Task: estimate the r2SCAN+rVV10 result for Rb4CaCl6 [R-3c].
Answer: magnetization M 0.0 μB/atom

Q: What does DFT (r2SCAN) give for ZrInSn [Cmcm]?
A: The mean atomic volume is 23 Å3/atom.